TaRuC2 in #174 by r²SCAN → ΔE_f 0.35 eV/atom
SnAl5 in C2/m by optB88-vdW (remark: doubtful: it includes the strain energy of another functional's geometry) → ΔE_f 0.15 eV/atom